r2SCAN predicts that ordered Mg0.125Hg0.875O (space group Cm) has an electron effective mass m* of 0.43 m0.
MACE-MPA-0 (machine-learned potential) predicts that Pt2VTeSe5 (space group Cm) has a lowest zone-centre optic mode frequency (negative when imaginary) of 48.10 cm^-1.
vdW-DF-C09 gives Ca2PtPdPb4 (space group Amm2) a calculated bandgap of 0.0 eV.
rVV10 predicts that C4O6 (space group P21/c) has an a-axis length of 4.694 Å, a cell length b of 5.811 Å, a unit-cell edge length c of 9.024 Å, a crystallographic density D_x of 2.178 g/cc, an average nearest-neighbor distance of 1.294 Å and an interaxial angle β in the conventional cell of 116.8 degrees.
SevenNet-l3i5 (machine-learned potential) predicts that Zn4InPbSi2As8 (space group Amm2) (uniaxial [010] strain of +1%) has a mean atomic volume of 25 Å³/atom.
HSE06 gives ErCoC (space group P42/mmc) (+1.6% uniaxial strain along [100], other dimensions held) a calculated bandgap of 0.0 eV.
PBEsol predicts that SrScS2 (space group Imma) (ordered, space group C2/m) has a bulk modulus K of 76 GPa.
TM predicts that cubic perovskite TlNiF3 (space group Pm-3m) (remark: not the ground state) has a largest atomic spin magnetic moment of 1.780 μ_B.